{"formula": "NaCl-type PdC", "xc": "DFT (PBE)", "mean atomic volume [Å3/atom]": 10.9}